Simulation summary

formula & case & theory & remark & core-level Hf 4f7/2 binding-energy shift (relative to the substrate's own line) [eV] \\
\hline
hydroxylated monoclinic HfO2 (-111) facet with 2.3 terminal OH and 2.3 μ-OH groups per nm² & surface Hf atom (bonded to 6 O, and to N of the adsorbate; 1.5 Å below the adsorbate-free surface's top heavy atom) beside the adsorbed product of the step O-Hf(NEt2)3* + H2O → O-Hf(NEt2)2(OH)* + HNEt2 (earlier: Hf(NEt2)4 binds at O-H and loses NEt2 as HNEt2), coverage 0.76 per nm² & HSE06 ΔSCF on r²SCAN+rVV10 geometries & its lab check passed, but had no case like this; the product may have lower forms; less sure for a transition metal in a compound & 0.14 \\